Simulation summary

Boltzmann equation in the hybrid HSE06+D3 gives Sn2Te3 (R-3m) (remark: without scattering by electrons; metallic, and in good metals electrons carry most of the heat; the lattice part leaves out scattering by electrons, so may be too high) an anisotropy factor κ_lat(max)/κ_lat(min) at T = 300 K from the BTE with the HSE06 hybrid functional of 1.46, a min. principal κL (300 K, BTE, HSE06) of 1.82 W/m-K and a Tr(κph)/3 at 300 K at the HSE06 level of 2.37 W/m-K.
Boltzmann equation in the hybrid HSE06 predicts that SrMo2O2(P2O7)2 (P21/c) (remark: without scattering by spins) has an anisotropy factor κ_lat(max)/κ_lat(min) at T = 300 K from the BTE with the HSE06 hybrid functional of 1.09, a min. principal κL (300 K, BTE, HSE06) of 1.78 W/m-K and a Tr(κph)/3 at 300 K at the HSE06 level of 1.87 W/m-K.